Calculated properties

| Crystal | Space group | Case | Method | Remark | Result |
|---|---|---|---|---|---|
| Rh$_{2}$Si | Pnma, orthorhombic | - | r²SCAN | not checked against measurements | Schottky defect formation energy per formula unit (defects far apart) 4.24 eV; antisite pair formation energy (defects far apart) 4.14 eV; Rh Frenkel pair formation energy (defects far apart) 5.54 eV; Si Frenkel pair formation energy (defects far apart) 5.41 eV |
| tetragonal HfO$_{2}$ (P42/nmc) with Zr on 25% of cation sites in a layer-by-layer filling of adjacent cation planes normal to the polar phase's c axis | - | Hf$_{24}$Zr$_{8}$O$_{64}$ supercell, cell shape and volume relaxed to zero stress | r²SCAN+rVV10 | - | mean Bader charge of Zr 2.70 e; mean Bader charge of Hf 2.74 e; mean Bader charge of O -1.36 e |
| gas-phase reaction AlCl2(OMe) → AlHCl2 + HCHO | - | - | CCSD(T)//PBE0-D3(BJ) | not checked against measurements | reaction enthalpy at 298 K 212.1 kJ/mol |
| dissociative electron ionisation of an isolated OsO$_{2}$F molecule giving neutral OsO$_{2}$, F⁺ and 2 outgoing electrons | - | - | CCSD(T)//ωB97X-D3(BJ) | not checked against measurements; some of this molecule's thresholds have a large triples correction | thermochemical threshold energy at 0 K 22.29 eV |
| one Na atom on suspended single-layer 1H-WSe$_{2}$ with two vertically aligned Se vacancies, one per face | - | - | rev-vdW-DF2 on r²SCAN+rVV10 geometries | the same calculation in r2SCAN+rVV10 missed its lab check | binding energy (at its deepest site, against the free atom, positive if bound) 1.67 eV; energy relative to the free atom (at the transition state for passing through) 3.35 eV; energy relative to an adatom on the pristine sheet (at its deepest site) -1.15 eV; energy relative to an adatom on the pristine sheet (at the transition state for passing through) 3.87 eV |
| fluorinated m-HfO$_{2}$($\bar{1}$11) slab with 18.3 F atoms per nm² of surface | - | surface Hf atom (bonded to 4 F and 4 O; 2.3 Å below the adsorbate-free surface's top heavy atom) beside intact adsorbed iPrOH, adsorption density 0.76 nm⁻² | r²SCAN on r²SCAN+rVV10 geometries | the surface is metastable, as it has a lower form; a bond of the surface opens | Bader charge of Hf (ground state) 2.73 e; Bader charge of Hf (with the core hole, counting its charge) 2.92 e |
| TiBr$_{4}$* + Al* -> TiBr$_{3}$* + AlBr* step on the Al-terminated Al$_{3}$Ti(110) slab | - | - | RPBE//rev-vdW-DF2 | this method puts whole depositions too far uphill; the program warned about an electronic state | reaction energy (each species adsorbed separately) -0.26 eV |
| polar Pca2₁ phase of Hf$_{0.5}$Zr$_{0.5}$O$_{2}$ with 12.5 cat.% Gd and 12.5 cat.% Nb | - | 0 GPa, Hf$_{12}$Zr$_{12}$Gd$_{4}$Nb$_{4}$O$_{64}$ quasirandom supercell, single configuration, single domain, 1-axis on the long axis, 3-axis on the polarization vector as defined from cubic fluorite | HSE06 | not checked against measurements | piezoelectric constant d33,f of a clamped film (along c) -7.12 pm/V |
| vapor-phase ligand metathesis of Si(OCH$_{3}$)$_{4}$ with Al(CH$_{3}$)$_{3}$ giving Si(CH$_{3}$)(OCH$_{3}$)$_{3}$ and Al(CH$_{3}$O)(CH$_{3}$)$_{2}$ | - | - | ωB97X-D3(BJ) | - | reaction entropy at 298 K and 1 bar 19.4 J/(mol K); zero-point contribution to the reaction enthalpy 2.8 kJ/mol |
| amorphous phase of In-Ga-Zn-O with 2:2:1 cation stoichiometry | - | O atom (bonded to 2 In and 2 Ga at 1.88 to 2.39 Å), defect-free quenched configuration #3 | HSE06 on r²SCAN geometries | such values missed their lab check; a learned potential made the glass | quadrupole coupling C_Q of ¹⁷O 2.72 MHz |
| bare Ru(0001) | - | reaction [C4H9S]* + AlCl3 → Cl* + [C4H9S]AlCl2* at a full inhibitor layer of butanethiol (bound by BuSH → C4H9S* + ½ H2; 5.7 per nm²), less one molecule per cell,, 1.57 nm² cell | r²SCAN+rVV10 | not checked against measurements; a higher saddle may lie on the way; an unconfirmed saddle | transition-state energy (relative to the separated reactants) -1.48 eV; activation barrier (from the adsorbed state) 0.72 eV |
| CH$_{3}$C(O)CHC(CH$_{2}$)O adsorbate on CoSi$_{2}$(111), Si-terminated | - | - | optB88-vdW//rev-vdW-DF2 | the same calculation in rev-vdW-DF2 missed its lab check | formation energy (against CH4(g), H2O(g) and H2(g)) 4.11 eV |
| Ta on W's site in free-standing monolayer 2H-WS2 | - | - | HSE06 | a lower bound, as the guest's own compounds aren't counted; not checked against measurements | formation energy when neutral (W-rich, with Ta from bcc Ta) -0.50 eV; formation energy when neutral (S-rich, with Ta from bcc Ta) -3.25 eV |
| the aqueous equilibrium [Ni(NO3)(H2O)5]⁺ + NO3⁻ ⇌ [Ni(NO3)2(H2O)4] + H2O | - | ligand, in any protonation state: nitrate | PBE0-D3(BJ)/SMD//B3LYP-D4 with no outer waters | the same calculation in ωB97M-V/SMD missed its lab check; the method's mean absolute error on like measurements is 8.8 log units | log10 of the binding constant at 25 °C 0.0 |
| bromine replacing one titanium atom 4.5 Å below the silicon-terminated (021) face of C49-TiSi$_{2}$ | - | axes a < c < b, Br relaxes off the site | BEEF-vdW on rescaled rev-vdW-DF2 geometries | the same calculation in rev-vdW-DF2 missed its lab check on pure metals; the real surface would probably be partly covered by its own adatoms; metastable, as a structure with a displaced host atom lies over 1 eV lower | substitution energy (Br taken from gaseous HBr minus ½ H2, Ti returned to solid Ti) 6.97 eV |
| F⁻-induced Si–N bond scission in the SiCN model cluster Si(OH)$_{3}$-NHCH$_{3}$ in water | - | microsolvated by 3 extra waters, 1 mol/L etchant, associative route | ωB97M-V/C-PCM//B3LYP-D4 | this method missed its lab check; the change with temperature is unreliable; ωB97M-V's Si-N barriers are far below those from measured etch rates | log10 of the Eyring rate per bond in s⁻¹ (80 °C, 1 mol/L of etchant) 4.8 |
| reaction Ti(N(CH3)2)(Cp)* → Ti(Cp)* + N(CH3)2* on Si-terminated TiSi(210) (axes b < c < a) | - | - | rev-vdW-DF2 | this method puts whole depositions too far uphill | reaction energy (each species adsorbed separately) 0.77 eV |
| a Ge vacancy near the interface of pseudomorphic Si0.5Ge0.5 on Si(001) | - | 4.9 Å into the Si0.5Ge0.5 from interface 1, at a site bonded to 2 Ge + 2 Si | r²SCAN | one site in one model; the same calculation in HSE06 missed its lab check | transition level above valence band of Si0.5Ge0.5 (0/-1) 0.18 eV; transition level above valence band of Si0.5Ge0.5 (-1/-2) 0.30 eV |
| the gas-phase dissociative ionization e⁻ + SiFBrI → SiFI + Br⁺ + 2 e⁻ | - | - | PBE0-D3(BJ)//ωB97X-D3(BJ) | not checked against measurements | thermochemical threshold energy at 0 K 14.09 eV |
| amorphous phase of In-Ga-Zn-O with 5:1:6 cation stoichiometry | - | O atom (bonded to 1 In, 1 Ga and 1 Zn; 2.94 Å from the defect) at interstitial H (charge -1; as H on metal; nearest metals Zn at 1.6 Å, In at 2.0 Å, Zn at 3.0 Å, Ga at 3.1 Å and Zn at 3.2 Å) | r²SCAN | not checked against measurements; a learned potential made the glass; usually not the lowest form at this charge; without the cell's charged background, about 0.2 eV higher per unit of positive charge; with the core hole its sign may differ | initial-state O 1s binding-energy shift (relative to its element's mean in the defect-free film) 0.39 eV; initial-state O 1s binding-energy shift (relative to the same atom without the defect) -0.05 eV |
| Ir(fcc)/Ta(bcc, 7 ML)/Ir(fcc) stack in the (111)/(110)/(111) orientation | - | stack listed bottom to top, 6:5:6 surface unit cells, maximum strain 0.9%, twist between close-packed rows of successive crystals 19° then 19°, leads twinned | r²SCAN | an idealized interface | interlayer spacing (between the lower Ir and the Ta) 2.30 Å; shortest Ir-Ta distance (between the lower Ir and the Ta) 2.51 Å |
| AlMe2Cl adsorbed on Mo(110), with half a layer of O in threefold hollows (2×1) | - | 0.89 intact molecules per nm² | r²SCAN+rVV10 | at best metastable, as a reacted form is lower in r2SCAN+rVV10 | shortest bond from adsorbate Cl to surface Mo 2.61 Å; shortest bond from adsorbate Al to surface O 1.83 Å; largest change in Al-Cl bond length on adsorption 0.321 Å |
| amorphous Si3N4 with 4.3 NH2 and 4.3 NH per nm² | - | reaction Ru(tmm)(CO)3 → Ru(tmm)(CO)2* + CO (Ru(tmm)(CO)3 = tricarbonyl(trimethylenemethane)ruthenium) at a full inhibitor layer of benzenethiol (bound by PhSH + NH2* → C6H5S* + NH3; 3.4 per nm²), 1.16 nm² cell | HSE06-D3(BJ)//r²SCAN+rVV10 | not checked against measurements; a higher saddle may lie on the way; from a constrained structure, not a true saddle; its edge-sharing tetrahedra may be unusually reactive; one patch of a glass that a learned potential made; the slab has a lower form | transition-state energy (relative to the separated reactants) 2.60 eV; activation barrier (from the adsorbed state) 3.12 eV; shift of the transition-state energy by the inhibitor (inhibited less uninhibited surface, each at its best site) 1.76 eV |
| O(Hf)3 dangling-bond defect near the a-HfO$_{2}$/ML-MoS$_{2}$ interface | - | 2.0 Å from interface 1 on the amorphous HfO$_{2}$ side | TASK | one site in one model; the glass itself may hold the carrier; the carrier is trapped on other atoms nearby; the same calculation in HSE06 missed its lab check | transition level above valence band of monolayer MoS2 (0/-1) 0.03 eV |
| Ag_3/MgO(100) (clean surface) | - | lowest-energy geometry found, no chemical reaction with the support | GGA-PBEsol | the same calculation in r2SCAN+rVV10 missed its lab check | binding energy per atom against isolated adatoms (positive if bound) 0.86 eV; energy to detach one atom as an isolated adatom 0.90 eV; energy per atom relative to the bulk metal 1.60 eV; binding energy per atom against free atoms (positive if bound) 1.49 eV |
| α-quartz SiO$_{2}$ | P3$_{2}$21, trigonal | Se$_{O}$ defect, μ$_{tot}$(q = +2) = 2 μB, μ$_{tot}$(q = +1) = 1 μB, q = +2 in a metastable atomic configuration | r²SCAN | the carrier changes its orbital on the way; one vibration describes it poorly; from an extrapolated curve; such barriers missed their lab check, and real ones can be far lower | Marcus capture barrier (hole capture at charge +1) 0.39 eV |
| RuTi | Pm$\bar{3}$m, cubic | Cu diffusion via vacancies, substitutional on the Ti site, paired with a Ti vacancy, chemical potentials limited by the elemental phases or spontaneous vacancy formation, competing compounds neglected | RPBE on r²SCAN geometries | the same calculation in r2SCAN missed its lab check; may not be converged with the cell's size; an upper bound; diffusion in real samples may be far faster | activation energy of diffusion with equilibrium vacancies (Ru-rich) 4.74 eV; activation energy of diffusion with equilibrium vacancies (Ti-rich) 6.22 eV |
| gas-phase FeO(OH)$_{2}$ fragmenting into Fe(OH)$_{2}$ and atomic oxygen | - | - | B2GP-PLYP-D3(BJ)//ωB97X-D3(BJ) | not checked against measurements; the double hybrid and the other functionals disagree; spin-contaminated | bond dissociation energy at 0 K 1.79 eV |
| amorphous phase of Zn$_{2}$SiO$_{4}$ | - | reaction Si-O + HF → Si-F + H-O of one molecule with one Si-O bond, for cleavage of one 1.65 Å bond chosen for its low final-state energy, with attack on Si bound to 4 O and the leaving O bridging 1 Si and 2 Zn at 119° and 123° to the cleaved bond | PBE0-D3(BJ) on r²SCAN+rVV10 geometries | a learned potential made the glass; the molecule splits at another bond first | calculated gap of the cell at Γ (in the product) 4.86 eV |
| gaseous SiH(NH2) | - | name: amidohydridosilicon | B2GP-PLYP-D3(BJ)//ωB97X-D3(BJ) | not checked against measurements | vertical ionization energy 8.74 eV; adiabatic ionization energy 8.34 eV |
| NH2 adsorbed on bare Cu(100) | - | coverage 0.99 per nm², intact | vdW-DF2 | the same calculation in r2SCAN+rVV10 missed its lab check | adsorption energy (negative if bound) -2.41 eV |
| first-order saddle point along the gas-phase silylation pathway from WO$_{2}$Cl$_{2}$ + SiH$_{4}$ to WO$_{2}$(SiH$_{3}$)Cl + HCl | - | singlet pathway | ωB97X-D3(BJ) | - | W-Cl distance (breaking bond) 2.61 Å; W-Cl Mayer bond order (breaking bond) 0.49; H-Si distance (breaking bond) 1.96 Å; H-Si Mayer bond order (breaking bond) 0.24; W-Si distance (forming bond) 2.68 Å; W-Si Mayer bond order (forming bond) 0.67 |